DFT results

Pr2CoTiO6 (P21/c) by r2SCAN+U -> mean Bader charge (Pr) 2.22 e, mean Bader charge (Co) 1.39 e, mean Bader charge (Ti) 2.35 e, mean Bader charge (O) -1.36 e
LiCu2BP2O8(OH)2 (C2/c) by DFT-r2SCAN -> elastic constant (C46) 0.6 GPa
HfMn2Ga5 (I4/mmm) by DFT-r2SCAN -> magnetic moment 0.76 μB/atom
La3Ag3Ga (C2/m) by DFT-r2SCAN -> states at the Fermi level 0.87 per eV per atom